Computed values

α-cristobalite SiO2(101) surface with 4.9 Si-H groups per nm², reaction aniline → NHPh* + H* (by N-H scission, opening one of the surface's Si-O bonds), supercell area 1.63 nm², p_gas = 10 Pa
functional: transition-state theory on HSE06-D3(BJ)//r²SCAN+rVV10
remark: r2SCAN+rVV10 missed its lab check on sticking probabilities; the product can fall back, so it assumes a further step that takes 1 s; with estimated vibrations
log10 of the net turnover frequency in s⁻¹ at 150 °C, neglecting competing reactions: -24.2
log10 of the net turnover frequency in s⁻¹ at 250 °C, neglecting competing reactions: -22.2
log10 of the net turnover frequency in s⁻¹ at 350 °C, neglecting competing reactions: -20.8
log10 of the net turnover frequency in s⁻¹ at 450 °C, neglecting competing reactions: -19.8

bare W(110) surface, reaction HfCp(OMe)3 → C8H13HfO3* + H* (by C-H scission; HfCp(OMe)3 = (cyclopentadienyl)trimethoxohafnium) at a full inhibitor layer of butanethiol (bound by BuSH → C4H9* + S* + ½ H2; 2.7 per nm²), supercell area 1.48 nm², p_gas = 10 Pa
functional: transition-state theory on r²SCAN+rVV10
remark: not checked against measurements; assumes that the H is carried off; with estimated vibrations
log10 of the net turnover frequency in s⁻¹ at 150 °C, neglecting competing reactions: -9.7
log10 of the net turnover frequency in s⁻¹ at 250 °C, neglecting competing reactions: -9.3
log10 of the net turnover frequency in s⁻¹ at 350 °C, neglecting competing reactions: -8.9

bare TiN(100), reaction Mo(NtBu)2(NMe2)2 → Mo(NtBu)2(NMe2)* + NMe2* (Mo(NtBu)2(NMe2)2 = bis(tert-butylimido)bis(dimethylamido)molybdenum) at a full inhibitor layer of ethanol (bound by EtOH → C2H5O* + ½ H2; 6.7 per nm²), less one molecule per cell,, 1.78 nm² cell, gas at 10 Pa
functional: transition-state theory on optB88-vdW//r²SCAN+rVV10
remark: not checked against measurements; a product has no bond to the surface, and might desorb; the product can fall back, so it assumes a further step that takes 1 s; with estimated vibrations
log10 of the net turnover frequency in s⁻¹ at 150 °C, neglecting competing reactions: -22.9
log10 of the net turnover frequency in s⁻¹ at 250 °C, neglecting competing reactions: -22.2
log10 of the net turnover frequency in s⁻¹ at 350 °C, neglecting competing reactions: -21.7

AlN(0001) slab in which three of every four top aluminum atoms carry NH2 and the fourth carries NH3, reaction N-H* + Ru(tmm)(CO)3 → N-Ru(CO)3(tmm·H)* (with one of the surface's NH2 pulled off it and onto the Ru in the product's settled form, so that the unit has no bond to the surface; Ru(tmm)(CO)3 = tricarbonyl(trimethylenemethane)ruthenium), supercell area 1.00 nm², p_gas = 10 Pa
functional: transition-state theory on HSE06-D3(BJ)//r²SCAN+rVV10
remark: r2SCAN+rVV10 missed its lab check on sticking probabilities; a lower path may exist; a product has no bond to the surface, and might desorb; other bonds change too; the polar slab has an unscreened field; the product can fall back, so it assumes a further step that takes 1 s; with estimated vibrations
log10 of the net turnover frequency in s⁻¹ at 150 °C, neglecting competing reactions: -31.6
log10 of the net turnover frequency in s⁻¹ at 250 °C, neglecting competing reactions: -28.1
log10 of the net turnover frequency in s⁻¹ at 350 °C, neglecting competing reactions: -25.6
log10 of the net turnover frequency in s⁻¹ at 450 °C, neglecting competing reactions: -23.8

bare Ru(0001) surface, reaction Hf(NMe2)4 → C8H23HfN4* + H* (by C-H scission; Hf(NMe2)4 = tetrakis(dimethylamido)hafnium) at a full inhibitor layer of butylamine (bound by BuNH2 → C4H10N* + ½ H2; 2.5 per nm²), less one molecule per cell,, supercell area 1.57 nm², p_gas = 10 Pa
functional: transition-state theory on r²SCAN+rVV10
remark: not checked against measurements; assumes that the H is carried off; with estimated vibrations
log10 of the net turnover frequency in s⁻¹ at 150 °C, neglecting competing reactions: 4.1
log10 of the net turnover frequency in s⁻¹ at 250 °C, neglecting competing reactions: 4.1
log10 of the net turnover frequency in s⁻¹ at 350 °C, neglecting competing reactions: 4.0

silicon (100) surface, 2×1 dimer reconstruction, with one hydrogen atom on each dimer atom, reaction BCl3 → BCl2* + Cl*, supercell area 1.18 nm², p_gas = 10 Pa
functional: transition-state theory on optB88-vdW//r²SCAN+rVV10
remark: r2SCAN+rVV10 missed its lab check on sticking probabilities; with estimated vibrations
log10 of the net turnover frequency in s⁻¹ at 150 °C, neglecting competing reactions: -17.3
log10 of the net turnover frequency in s⁻¹ at 250 °C, neglecting competing reactions: -14.0
log10 of the net turnover frequency in s⁻¹ at 350 °C, neglecting competing reactions: -11.7
log10 of the net turnover frequency in s⁻¹ at 450 °C, neglecting competing reactions: -10.8

bare Cu(111), reaction Hf(NMe2)4 → C8H23HfN4* + H* (by C-H scission; Hf(NMe2)4 = tetrakis(dimethylamido)hafnium) at a full inhibitor layer of hexanethiol (bound by HexSH → C6H13S* + ½ H2; 6.1 per nm²), less one molecule per cell,, 1.48 nm² cell, gas at 10 Pa
functional: transition-state theory on r²SCAN+rVV10
remark: not checked against measurements; a structure isn't fully relaxed; a surface atom is drawn up, over an unknown barrier; from a constrained structure, not a true saddle; includes a rearrangement of the surface; the final products' energy is unknown; the inhibitors move aside, over an unknown barrier; with estimated vibrations
log10 of the net turnover frequency in s⁻¹ at 150 °C, neglecting competing reactions: -41.9
log10 of the net turnover frequency in s⁻¹ at 250 °C, neglecting competing reactions: -34.9
log10 of the net turnover frequency in s⁻¹ at 350 °C, neglecting competing reactions: -30.1

a-Si3N4 with 4.3 NH2/nm² and 4.3 NH/nm², reaction [C2H3O2]* + RuCp2 → C5H5* + [C2H3O2]Ru(C5H5) (RuCp2 = bis(cyclopentadienyl)ruthenium) at a full inhibitor layer of acetic acid (bound by AcOH + NH2* → C2H3O2* + NH3; 4.3 per nm²), supercell area 1.16 nm², p_gas = 10 Pa
functional: transition-state theory on HSE06-D3(BJ)//r²SCAN+rVV10
remark: not checked against measurements; from a constrained structure, not a true saddle; its edge-sharing tetrahedra may be unusually reactive; one patch of a glass that a learned potential made; the final products' energy is unknown; the slab has a lower form; with estimated vibrations
log10 of the net turnover frequency in s⁻¹ at 150 °C, neglecting competing reactions: -51.6
log10 of the net turnover frequency in s⁻¹ at 250 °C, neglecting competing reactions: -41.8
log10 of the net turnover frequency in s⁻¹ at 350 °C, neglecting competing reactions: -35.2

amorphous WO3 with 4.1 OH per nm² (a model of tungsten's native oxide), reaction Ru(EtCp)2 → C14H17Ru* + H* (by C-H scission; Ru(EtCp)2 = bis(ethylcyclopentadienyl)ruthenium), 1.46 nm² cell, gas at 10 Pa
functional: transition-state theory on rev-vdW-DF2//r²SCAN+rVV10
remark: this method missed its lab check on sticking probabilities; a by-product's leaving isn't counted; a higher saddle may lie on the way; an unconfirmed saddle; an upper limit; one patch of a glass that a learned potential made; the product can fall back, so it assumes a further step that takes 1 s; with estimated vibrations
log10 of the net turnover frequency in s⁻¹ at 150 °C, neglecting competing reactions: -18.8
log10 of the net turnover frequency in s⁻¹ at 250 °C, neglecting competing reactions: -17.9
log10 of the net turnover frequency in s⁻¹ at 350 °C, neglecting competing reactions: -17.3
log10 of the net turnover frequency in s⁻¹ at 450 °C, neglecting competing reactions: -16.9

a-HfO2 (6.7 OH/nm²), reaction HfCl4 → HfCl3* + Cl* at a full inhibitor layer of acetic acid (bound by AcOH + OH* → C2H3O2* + H2O; 6.7 per nm²), less one molecule per cell,, supercell area 1.19 nm², p_gas = 10 Pa
functional: transition-state theory on optB88-vdW//r²SCAN+rVV10
remark: not checked against measurements; one patch of a glass that a learned potential made; the product can fall back, so it assumes a further step that takes 1 s; with estimated vibrations
log10 of the net turnover frequency in s⁻¹ at 150 °C, neglecting competing reactions: -14.0
log10 of the net turnover frequency in s⁻¹ at 250 °C, neglecting competing reactions: -11.2
log10 of the net turnover frequency in s⁻¹ at 350 °C, neglecting competing reactions: -10.2

bare Mo(110) surface, reaction Hf(NMe2)4 → Hf(NMe2)3* + NMe2* (Hf(NMe2)4 = tetrakis(dimethylamido)hafnium) at a full inhibitor layer of butanal (bound by butanal → C4H7O* + ½ H2; 5.9 per nm²), supercell area 1.54 nm², p_gas = 10 Pa
functional: transition-state theory on optB88-vdW//r²SCAN+rVV10
remark: not checked against measurements; from a constrained structure, not a true saddle; the final products' energy is unknown; with estimated vibrations
log10 of the net turnover frequency in s⁻¹ at 150 °C, neglecting competing reactions: -66.7
log10 of the net turnover frequency in s⁻¹ at 250 °C, neglecting competing reactions: -55.2
log10 of the net turnover frequency in s⁻¹ at 350 °C, neglecting competing reactions: -47.3

bare Co(0001), reaction Hf(NMe2)4 → C8H23HfN4* + H* (by C-H scission; Hf(NMe2)4 = tetrakis(dimethylamido)hafnium) at a full inhibitor layer of butanethiol (bound by BuSH → C4H9S* + ½ H2; 6.1 per nm²), less one molecule per cell,, 1.47 nm² cell, gas at 10 Pa
functional: transition-state theory on r²SCAN+rVV10
remark: not checked against measurements; a surface atom is drawn up, over an unknown barrier; from a constrained structure, not a true saddle; the final products' energy is unknown; with estimated vibrations
log10 of the net turnover frequency in s⁻¹ at 150 °C, neglecting competing reactions: -39.4
log10 of the net turnover frequency in s⁻¹ at 250 °C, neglecting competing reactions: -32.9
log10 of the net turnover frequency in s⁻¹ at 350 °C, neglecting competing reactions: -28.5